Crystal; Symmetry; Functional; Remark; Pugh ratio (K/G); v_l [km s⁻¹]; Transverse acoustic velocity [km s⁻¹]; Mean sound velocity v_m [km s⁻¹]; Debye temperature θ_D [K]; Glass limit of κ_lat [W m-1 K-1]
BaZn(SeO3)2; P21/c; r2SCAN; -; 1.77; 3.45; 1.96; 2.18; 255; 0.63
LaMg₁₅; P-6m2, No. 187; r2SCAN; metallic, and in good metals electrons carry most of the heat; 3.00; 4.94; 2.37; 2.67; 275; 0.65
Cu₅ZnGa₂; P4/mmm, No. 123; r2SCAN; metallic, and in good metals electrons carry most of the heat; 3.70; 4.68; 2.09; 2.35; 302; 0.92
MnPdS₂; R-3m, No. 166; r2SCAN; metallic, and in good metals electrons carry most of the heat; 2.40; 4.53; 2.34; 2.62; 300; 0.75
K₄P₂S₆; P2₁/c, No. 14; r²SCAN+rVV10; -; 1.78; 3.83; 2.17; 2.42; 240; 0.51
Zr₃Ru₂Ga₄; C2/m, No. 12; r2SCAN; metallic, and in good metals electrons carry most of the heat; 2.53; 5.07; 2.58; 2.89; 332; 0.84
BaTi4Te8; R-3m; r²SCAN+rVV10; metallic, and in good metals electrons carry most of the heat; 1.74; 3.10; 1.77; 1.96; 182; 0.36
Li₃Pr₂(BO₃)₃; P2₁/c, No. 14; r2SCAN; -; 2.47; 6.10; 3.13; 3.50; 477; 1.4
Y₄CuS₃; Cmmm, No. 65; r2SCAN; metallic, and in good metals electrons carry most of the heat; 1.94; 5.39; 2.98; 3.32; 354; 0.81
Sc₂MgCu₃; P-3m1, No. 164; r2SCAN; metallic, and in good metals electrons carry most of the heat; 2.08; 5.33; 2.88; 3.22; 378; 0.96
ScCu6Si2; P4/mmm; r2SCAN; metallic, and in good metals electrons carry most of the heat; 2.92; 5.50; 2.67; 3.00; 378; 1.1
Dy(NO₃)₃; P2₁/c, No. 14; r²SCAN+rVV10; -; 1.80; 3.67; 2.08; 2.31; 299; 0.83
Ba₉La₂S₁₂; C2/m, No. 12; r²SCAN+rVV10; -; 1.85; 4.31; 2.41; 2.68; 251; 0.50
Mn₂PdN; R-3m, No. 166; r2SCAN; metallic, and in good metals electrons carry most of the heat; 1.97; 5.49; 3.02; 3.37; 435; 1.2
Ti₈Rh₇Al₁₅; Imm2, No. 44; r2SCAN; metallic, and in good metals electrons carry most of the heat; 1.69; 7.14; 4.11; 4.56; 551; 1.4
Au₈ZnGa₂; P-1, No. 2; r2SCAN; metallic, and in good metals electrons carry most of the heat; 5.51; 3.15; 1.21; 1.37; 157; 0.46
Y₂Rh₄PtB₄; Fmmm, No. 69; r2SCAN; metallic, and in good metals electrons carry most of the heat; 2.27; 5.86; 3.09; 3.46; 430; 1.2
CuNbSe2; P63mc; r2SCAN; -; 2.18; 4.97; 2.65; 2.96; 331; 0.81
ZnSc₆S₅; C2/m, No. 12; r2SCAN; metallic, and in good metals electrons carry most of the heat; 1.55; 6.84; 4.03; 4.47; 507; 1.2
Y₃Zr₂N₄; P-3m1, No. 164; r²SCAN+rVV10; metallic, and in good metals electrons carry most of the heat; 2.00; 6.44; 3.53; 3.93; 474; 1.2
VSb(PO₄)₂; P2₁/m, No. 11; r²SCAN+U; -; 1.84; 4.96; 2.78; 3.10; 392; 1.1
Lu(SeO₃)Cl; Pnma, No. 62; r2SCAN; -; 1.89; 3.93; 2.19; 2.44; 278; 0.68
V₄CrCo; P4/mmm, No. 123; r2SCAN; metallic, and in good metals electrons carry most of the heat; 2.42; 6.13; 3.17; 3.55; 454; 1.3
C10H9AgF3N3O3S; P-1; r²SCAN+rVV10; -; 3.09; 3.30; 1.57; 1.76; 237; 0.73